Pt3Co8 [C2/m, No. 12] by PET-OMat-S (machine-learned potential) -> incompressibility 110 GPa
Ni6Sc4SiGe [P-3m1, No. 164] by HSE06 -> theoretical band-gap energy 0.00 eV
IrMnHf2 [P4/mmm, No. 123], (110) surface, film 6.7 angstroms in thickness by PBEsol -> magnetization M 0.41 μB/atom
CoFe2Mn [P-6m2, No. 187] by PBEsol+DMFT -> largest long-lived d-shell local moment in the paramagnetic state 0.398 Bohr magnetons, largest instantaneous d-shell moment m_inst 2.027 Bohr magnetons, quasiparticle mass enhancement factor m*/m_b 1.581
Ga3RhSc3Si2 [P-62m, No. 189], (10-10) surface, film 5.7 angstroms in thickness by r2SCAN -> nearest-neighbor distance averaged over all atoms 2.579 angstrom, extent of the slab's atomic coordinates along the surface normal 4.442 angstrom, min. internuclear distance 2.509 angstrom
V5MoFe2 [I4/mmm] by PBEsol -> second-order elastic constant C33 433.4 GPa, second-order elastic constant C44 76.39 GPa, Voigt-Reuss-Hill Poisson ratio ν_VRH 0.315
MnCs2Br6 [Fm-3m, No. 225] by PET-OMat-S (machine-learned potential) -> incompressibility 7 GPa
Cu4Au5, (001)-oriented slab, approximately 7 Å thick by SOGGA -> work function Φ 4.72 eV
Ag2MgGeS4 [I-4, No. 82] by r2SCAN -> formation energy from the elements -0.67 eV atom⁻¹
InAgTi [P63/mmc, No. 194], (11-20) surface, film 7.0 angstroms in thickness by PBEsol -> surface formation energy 1.27 J m-2
CoSeBr [C2/m, No. 12], nanosheet, layer count 3 by HSE06 -> E_vac − E_CBM 4.36 eV
TcCs2Br4I2 [I4/mmm, No. 139] by PBEsol -> N(E) within ~0.2 eV of E_F 1.325 states/eV per atom, Hill shear modulus 6.13 GPa, E_Hill 15.92 GPa, second-order elastic constant C11 21.93 GPa, second-order elastic constant C12 7.70 GPa, second-order elastic constant C13 11.03 GPa
Ag4Au [I4/mmm, No. 139], (110) surface, film 6.1 angstroms in thickness by HSE06 -> work function Φ 4.29 eV
AuRbSeS2 [C2/c, No. 15], (001) surface, film 13.7 angstroms in thickness by r2SCAN -> surface formation energy 0.12 J m-2
Al3Ga6As5TeSb3 [P3, No. 143], dopants far apart by SCAN+rVV10 (remark: doubtful: it includes the strain energy of another functional's geometry) -> energy change ΔE on forming the pair from isolated defects -0.014 eV
ReYbBa2O6 [Fm-3m, No. 225], substitutional As impurity at the O site, 1 out of 24 by v2-sregTM -> N(E) within ~0.4 eV of E_F 0.467 states/eV per atom
tetradymite-type Bi2Se2Te, substitutional Br impurity at the Se site, 1 out of 14 by rVV10 (remark: doubtful) -> substitution energy -0.45 eV
Mg3Ba [Fm-3m, No. 225], (110) surface, film 16.5 angstroms in thickness by HSE06 -> theoretical band-gap energy 0.00 eV
4H-silicon carbide, substitutional Ge impurity at the Si site (site 2 of 2), 1 out of 16 by LDA -> substitution energy 1.37 eV
ZrS2 [R-3m], sheet, 1 layer by rVV10 -> effective mass of electrons 0.52 m_0
zircon lutetium orthovanadate, substitutional Na impurity at the Lu site, 1 out of 6 by r2SCAN -> unit-cell edge length a 7.041 angstrom, c-axis length 6.238 angstrom, mean dopant-site bond length (CN = 8) 2.427 angstrom, volume change per atom 1.079 %
germanium telluride [P4/m, No. 83], (110) surface, film 13.8 angstroms in thickness by vdW-DF3-opt2 -> surface formation energy 0.30 J m-2
Au4Mg4Sr3 [Immm, No. 71], neutral antisite Mg on the Sr sublattice (14-fold site), 33-atom cell, μ_i = μ_i(pure element) by PET-OMat-S (machine-learned potential) -> formation energy E_f 1.26 eV
SrGe2I5Br [Cm] by r2SCAN+rVV10 -> average distance from Br to its 3 nearest neighbors 2.852 angstrom, average distance from I to its 3 nearest neighbors 3.112 angstrom
BiTa3Cs4O12 [Im-3m, No. 229] by PBEsol -> N(E) within ~0.4 eV of E_F 0.548 states/eV per atom
Sn4AuIr [P4/mmm, No. 123], (101) surface, film 7.5 angstroms in thickness by HSE06 (remark: doubtful: it includes the strain energy of another functional's geometry) -> surface formation energy 0.54 J m-2
Ga3AlCu4Te8 [C2, No. 5] by SevenNet-0 (machine-learned potential) -> Hill shear modulus 15.95 GPa, E_Hill 43.10 GPa, highest zone-center phonon frequency of the computed cell 289.0 cm⁻¹, mixing enthalpy with respect to I-42d CuGaTe2 and I-42d CuAlTe2 -1.723 meV/atom, Voigt-Reuss-Hill Poisson ratio ν_VRH 0.351, aggregate compressional wave velocity V_P 3.524 km s⁻¹
Sr6Si2SO [C2/m, No. 12] by r2SCAN -> effective mass of electrons 0.29 m_0
Mg5Sc3 [Cmmm], Lu substituting for Sc (14-fold site), 1 in 12 by HSE06 -> N(E) within ~0.4 eV of E_F 0.617 states/eV per atom
Al3InAs4 [P3m1, No. 156], (11-20) surface, film 4.1 angstroms in thickness by HSE06 -> theoretical band-gap energy 2.68 eV
PtCuSb [Cmce, No. 64], (001) surface, film 12.9 angstroms in thickness by r2SCAN+D3(BJ) -> N(E) within ~0.2 eV of E_F 0.487 states/eV per atom
SnPd8Sb2 [C2/m, No. 12] by PET-MAD-S 1.6 (machine-learned potential) (remark: without LO-TO splitting) -> maximum zone-center phonon frequency (no LO-TO splitting) 205 cm⁻¹